r²SCAN+rVV10 run on Na3 Np2 Pu1 Se6 [C2/m, no. 12] finished: computed lowest direct bandgap = 0.73 eV, computed band gap with SOC = 0.54 eV
HSE06 run on Hf2ON2 [P1] finished: computed lowest direct bandgap = 3.12 eV, computed band gap with SOC = 3.00 eV, computed direct gap E_g,dir with spin-orbit coupling included = 3.12 eV